Computed values

HSE06 hybrid DFT gives chalcopyrite CdGeP2 (uniaxially strained by -1% along [001]) a lowest optical phonon at the zone centre (negative if imaginary) of 66.51 cm⁻¹.
DFT (PBEsol) gives NaLi2N [I-4m2, No. 119] an energy of formation of -0.20 eV per atom.
rMS-RPBEl predicts that B2PAs [P-4m2, No. 115] (uniaxially strained by -2.4% along [100]) has a volume of 12.6 Å³ per atom.
HSE06 hybrid DFT predicts that InGa2AlSb4 [P3m1] has a lowest optical phonon at the zone centre (negative if imaginary) of 33.85 cm⁻¹.